{"formula": "LaRuCo₂", "sg": "R3m, No. 160", "case": "(112̄0) face, 8.3 Å thick layer", "xc": "DFT (PBEsol)", "electronic DOS in a window of about ±0.2 eV centered on the Fermi energy [states/eV per atom]": 1.260, "spin polarisation near the Fermi level [%]": -51.25, "largest atomic spin magnetic moment [Bohr magnetons]": 1.267}
{"formula": "Ti3C2Si", "sg": "P63/mmc", "xc": "DFT-LDA", "electronic DOS in a window of about ±0.4 eV centered on the Fermi energy [states/eV per atom]": 0.312}
{"formula": "SnGe7Te8", "sg": "Pm", "case": "neutral Te vacancy (site 3 of 6), 32-atom cell", "xc": "HSE06 hybrid DFT", "computed largest gap near E_F [eV]": 0.487, "computed highest occupied to lowest unoccupied eigenvalue gap [eV]": 0.000}
{"formula": "ordered Sn₀.₅Ge₀.₂₅Si₀.₂₅", "sg": "Pm, No. 6", "case": "antimony incorporated on the tin sublattice (site 4 of 6), 1 in every 12 substituted", "xc": "vdW-DF3-opt1", "remark": "doubtful: it includes the strain energy of another functional's geometry", "substitution energy [eV]": 0.54}